formula & case & method & remark & result \\
\hline
non-crystalline HfO₂ with 6.7 surface OH groups per square nanometer & reaction O-H* + ZrCp(NMe2)3 → O-Zr(C5H5)(NMe2)2* + HNMe2 (ZrCp(NMe2)3 = (cyclopentadienyl)tris(dimethylamido)zirconium) at a full inhibitor layer of aniline (bound by aniline + OH* → C6H6N* + H2O; 4.2 per nm²), 1.19 nm² surface unit cell & ωB97M-V//r2SCAN+rVV10 & not checked against measurements; a surface atom is drawn up, over an unknown barrier; from a constrained structure, not a true saddle; one patch of a glass that a learned potential made & transition-state energy (relative to the separated reactants) 1.18 eV; activation barrier (from the adsorbed state) 2.04 eV \\
(2×1)-O/W(110) with 1/2 ML of O at 3-fold sites & reaction Hf(NMe2)4 → C8H23HfN4* + H* (by C-H scission, on the surface's metal atoms; Hf(NMe2)4 = tetrakis(dimethylamido)hafnium) at a full inhibitor layer of butanethiol (bound by BuSH → C4H9S* + ½ H2; 5.3 per nm²), 1.70 nm² surface unit cell & rev-vdW-DF2//r2SCAN+rVV10 & not checked against measurements; from a constrained structure, not a true saddle & transition-state energy (relative to the separated reactants) 3.51 eV; activation barrier (from the adsorbed state) 4.02 eV; shift of the transition-state energy by the inhibitor (inhibited less uninhibited surface, each at its best site) 5.41 eV \\